Calculated properties

At the DFT-r2SCAN level, the Mn-decorated bcc Mo Σ11(113)[11̄0] symmetric tilt GB (replacing Mo, 3.04 solute atoms per nm²) shows a shortest Mn–Mo interatomic distance of 2.39 angstrom, a q_Bader(Mn solute) of -0.16 e and a Δδn (normal expansion, relative to clean GB) of -0.14 angstrom. According to r2SCAN+rVV10, the band of the Sn-H stretch of SnH3 bonded to Si (one mode per cell) at the reacting site after the step SnH4(g) → SnH3* + H* (at two bonded surface atoms (bare Si and bare Si)) on (110)-oriented silicon with hydrogen surface termination outside the reaction site (lateral cell size 1.3 nm²) (remark: the product may have lower forms) has a d_avg of the bonds involved in the stretching mode of 1.707 angstrom and a longitudinal Cartesian force constant between the bonded atoms of 12.9 eV/Å². At the LAK with a full core hole on r2SCAN geometries level, an O atom (neighbours Ga at 1.85 Å (which has 4 O), Ga at 1.95 Å (4 O), Ga at 1.97 Å (4 O); 2.09 Å from the defect) at an O vacancy (charge +2; the missing O was bonded to 2 Ga and 1 Zn; nearest metals Ga at 1.9 Å, Zn at 2.3 Å, Ga at 2.6 Å, Zn at 3.2 Å and Zn at 3.2 Å) in amorphous oxide with a metal composition of In:Ga:Zn = 1:2:1 (broadening of 1 eV, energy axis shifted so the ZnO peak matches experiment) (remark: such values missed their lab check; a learned potential made the glass) shows a rising-edge energy at 0.25 Mb in the O K-edge absorption spectrum of 531.82 eV, an O K-edge XAS centroid (528–548 eV) of 538.58 eV, a photon energy of the 1st of 3 absorption maxima at the oxygen K edge of 534.2 eV, an E_peak (O K-edge XAS, 2nd of 3 peaks) of 537.2 eV and an E_peak (O K-edge absorption, peak 3 of 3) of 541.1 eV. At the transition-state theory on r2SCAN+rVV10 level, the reaction Ge-Se + HF → Ge-F + H-Se of one molecule with one Ge-Se bond in amorphous GeSe (at one 2.4 Å bond picked as typical, with the attacked Ge bonded to 4 Se, and the leaving Se to 2 Ge at an angle of 98° to the bond) (remark: not checked against measurements; a learned potential made the glass; the highest of 2 saddles; no tunnelling or back reaction) shows a log10 of the attempt frequency in s⁻¹ at 900 °C, including the zero-point energy factor of 13.0. According to DFT-r2SCAN, the N_O-S_O complex in B4 ZnO (charge -1, C1 symmetry, local vibrational mode: the highest of 4) (remark: its lab check passed, but had no case like this) has a change in harmonic vibrational frequency on ¹⁵N labelling of the ¹⁴N atom of the defect of -19.2 cm^-1. According to DFT-r2SCAN, the V_O-Hᵢ complex in ferroelectric orthorhombic HfO₂ (charge -1, at a 4-fold site of O, C1 symmetry, atom: the defect's H, with 3 Hf and 4 O as neighbours) has a highest single-atom vibrational wavenumber with all other atoms frozen of 1662 cm^-1, a single-atom vibrational frequency along the axis of intermediate stiffness with all other atoms frozen of 1391 cm^-1 and an Einstein wavenumber along the softest principal axis (all other atoms fixed) of 995 cm^-1. According to PBEsol on HSE06 geometries, Zr on La's site next to a vacancy of O in hexagonal La2O3 (space group P-3m1) (charge -2, spin 3/2, on the O site with 4 La at a mean 2.39 Å, about C3v symmetry, nucleus: La with 7 O at 2.39 to 2.79 Å, 3.87 Å from the atom with the most spin, mean of 3 alike) (remark: hardly checked against measurements for such a metal; the orbital term is left out, and may be large; the isotropic part lacks core polarization) has a ¹³⁹La Fermi contact hyperfine coupling of 3.63 MHz and an axial component T of the ¹³⁹La A-tensor (A∥ = a_iso + 2T) of 0.75 MHz. At the ωB97M-V/SMD//B3LYP-D4 with no outer waters level, the aqueous conversion of [Ce(H3SiO4)2(OH)(H2O)4] (distorted capped trigonal prismatic, doublet, ligand bound by 2 O, protonated at O ×6) to [Ce(H2SiO4)(H3SiO4)(H2O)6] (dodecahedral, doublet, ligand bound by 2 O, protonated at O ×5) (balanced by liquid water; ligand, in any protonation state: silicate) (remark: not checked against measurements) shows a standard Gibbs energy change (ΔG°, 25 °C) of 13.2 kJ/mol.